Calculated properties

Compound  System  Theory  Magnetic moment within the SiF2's atomic spheres (at 8.44 fs) [μB]  Magnetic moment within the SiF2's atomic spheres (at 17.39 fs) [μB]  Magnetic moment within the SiF2's atomic spheres (at 30.89 fs) [μB]  Magnetic moment within the SiF2's atomic spheres (at 50.39 fs) [μB]  Magnetic moment within the SiF2's atomic spheres (at 80.39 fs) [μB]  Magnetic moment within the SiF2's atomic spheres (at 113.39 fs) [μB]
initially bare β-Si3N4(10-10), then modified (added HF: 6.8 per nm²)  recoil ejection of SiF2 from the surface, kick along the outward normal to the group SiF2 as a whole, which has 2 Si-N bonds to the surface and whose Si lies 2.26 Å below the highest atom, 1.32 nm² cell at 0 K, one trajectory after a recoil of 13.9 eV  r2SCAN molecular dynamics  0.00  0.00  0.00  0.34  0.00  0.00